amorphous SiO2 with 4.1×10¹⁴ OH/cm², reaction [C5H9O2]* + Mo(CO)6 → [C5H9O2]Mo(CO)5* + CO at a full inhibitor layer of pivalic acid (bound by tBuCOOH + OH* → C5H9O2* + H2O; 2.8 per nm²), less one molecule per cell,, 1.45 nm² of surface per supercell / HSE06-D3(BJ)//r2SCAN+rVV10 (remark: not checked against measurements; one patch of a glass that a learned potential made; the slab has a lower form) / reaction energy (from the separated reactants to the adsorbed products) 0.28 eV
bare HfO2(-111) in the monoclinic phase, reaction HfCp(NMe2)3 → Hf(C5H5)(NMe2)2* + NMe2* (dissociative adsorption), slab model with a 1.31 nm² lateral cell / rev-vdW-DF2//r2SCAN+rVV10 (remark: not checked against measurements) / reaction energy (from the separated reactants to the product) -2.27 eV / reaction energy (from the separated reactants to the product, at the best site found) -3.19 eV
adsorbate-free Cu(111), C atom (bonded to 3 H and C) of intact adsorbed Si(nPr)(OMe)3, coverage 0.67 × 10¹⁴ cm⁻² / r2SCAN ΔSCF on r2SCAN+rVV10 geometries (remark: its lab check passed, but had no case like this; the hole is probably overscreened in this small cell) / core-level C 1s binding energy (from the Fermi level, calibrated to one measured line) 285.06 eV
amorphous InGaZnO4 of low density (5.53 g/cm³), In atom (bonded to 6 O; 2.56 Å from the defect) at interstitial H (charge +1; as a hydroxyl; nearest metals Zn at 2.4 Å, Ga at 2.5 Å, Ga at 2.5 Å, In at 2.6 Å and In at 3.0 Å) / r²SCAN (remark: such values missed their lab check, which had only other elements; a learned potential made the glass) / quadrupole coupling C_Q of ¹¹⁵In 238 MHz / field-gradient asymmetry η 0.78